r2SCAN meta-GGA run on tetragonal YNi2Zn4 (#136) finished: lattice constant a = 7.189 Å, lattice constant c = 4.050 Å, density = 7.423 g/cm³, mean distance to the nearest neighbour = 2.501 Å, shortest distance between two atoms = 2.447 Å
DFT (PBEsol) run on tetragonal NbV2Ga2 (#127), Fe incorporated on the vanadium sublattice, 1 in every 12 substituted finished: density of states within about 0.4 eV of the Fermi level = 0.689 states/eV per atom, spin polarisation near the Fermi level = 2.95 %, net spin moment of the cell = 1.954 μB, largest spin moment on one atom = 1.818 μB
TASK run on orthorhombic Sr2CaWN4 (#31), Ta incorporated on the W sublattice, 1 in every 4 substituted finished: net spin moment of the cell = 1 μB, largest spin moment on one atom = 0.299 μB
r2SCAN meta-GGA run on monoclinic Ti2Mo3Si4 (#14), Sb incorporated on the Si sublattice (next to 4 Mo, 1 Si and 4 Ti), 1 in every 16 substituted finished: lattice constant a = 6.627 Å, lattice constant b = 6.668 Å, lattice constant c = 6.466 Å, mean distance from the doped site to its 9 nearest neighbours = 2.765 Å, change in volume per atom = 2.030 %
SOGGA run on MnAlB (C2/m), neutral H interstitial, 36-atom cell, from the pure elements (remark: doubtful: it includes the strain energy of another functional's geometry) finished: formation energy = 0.23 eV
HSE06 hybrid DFT run on cubic Ti2Co (#227), Bi incorporated on the Ti sublattice (6-fold site), 1 in every 16 substituted finished: density of states within about 0.4 eV of the Fermi level = 0.628 states/eV per atom
HSE06 hybrid DFT run on BaSr2CaSe4 (P2/m), neutral Ca-on-Ba antisite, 32-atom cell, from the pure elements finished: formation energy = 0.12 eV
DFT (PBEsol) run on SnBiAs3S7 (Cm) finished: mean electron effective mass = 0.24 electron masses
r2SCAN meta-GGA run on trigonal Sr3Al2MoO9 (#164) finished: lattice constant a = 5.422 Å, lattice constant c = 6.670 Å
HSE06 hybrid DFT run on CaLa5S8 (I-4) finished: density of states within about 0.4 eV of the Fermi level = 0.407 states/eV per atom
HISS run on Pt3Pd2, film with its surfaces parallel to the (110) planes, thickness ≈ 8 Å, indexed as {100} in the underlying cubic cell, Ni substituted for the outermost Pd finished: net magnetic moment = 0.69 μB per atom
PET-OMAD-S (machine-learned potential) run on orthorhombic Hf2ZrZnP (#36) finished: formation energy = -0.64 eV per atom
DFT (PBEsol) run on tetragonal SrAg2Te2 (#139), neutral Ag-site vacancy, 25-atom simulation cell, with respect to the elemental phases finished: formation energy = 0.42 eV
r2SCAN meta-GGA run on CrTa2NbC4 (R3m), Zr substituting for Nb, 1 in 4 finished: density of states within about 0.4 eV of the Fermi level = 0.298 states/eV per atom, spin polarisation near the Fermi level = 2.26 %, net spin moment of the cell = 9.147 μB, largest spin moment on one atom = 2.289 μB
HLE17 run on beta-TaNO (#14), (110) surface, 10.5 Å thick finished: electron affinity = 4.90 eV
r2SCAN meta-GGA run on monoclinic Ba4Sn2Bi5 (#10) finished: formation energy = -0.80 eV per atom
DFT (PBEsol) run on ScHfZn2 (P4/mmm), (110) surface, 9.2 Å film finished: surface energy = 1.64 J/m²
PET-OMat-S (machine-learned potential) run on monoclinic GeGa4Se7 (#7), neutral Ga-site vacancy (site 1 of 4), 48-atom simulation cell, with respect to the elemental phases finished: formation energy = 2.62 eV
r2SCAN meta-GGA run on tetragonal Sc5CSe4 (#87), Cl incorporated on the Se sublattice, 1 in every 12 substituted finished: density of states within about 0.4 eV of the Fermi level = 0.481 states/eV per atom
PET-MAD-S 1.6+D3(BJ) (machine-learned potential) run on monoclinic Ga2TeSe (#10) finished: formation energy = -0.55 eV per atom
r2SCAN meta-GGA run on trigonal La3Rh9P2 (#164), As incorporated on the P sublattice, 1 in every 4 substituted finished: density of states within about 0.4 eV of the Fermi level = 0.603 states/eV per atom
r2SCAN meta-GGA run on Cu3Al5 (C2/m), (100) surface, 9.2 Å film finished: work function = 4.41 eV
r2SCAN meta-GGA run on Nb3S4 (P63/m), Br substituting for S (6-fold site), 4.17% Br finished: density of states within about 0.4 eV of the Fermi level = 0.413 states/eV per atom
r2SCAN meta-GGA run on tetragonal HfPtPdCu (#119) finished: lattice constant a = 3.989 Å, lattice constant c = 7.722 Å, density = 14.69 g/cm³, mean distance to the nearest neighbour = 2.776 Å, shortest distance between two atoms = 2.776 Å